DFT results

- Sc3Ga2Al2N7 [R3m], fixed Sc3In2Al2N7 cell: HSE06 hybrid DFT average nearest-neighbor distance ⟨dNN⟩ 2.190 angstrom, average Ga-site bond length (6 nearest neighbors) 2.196 angstrom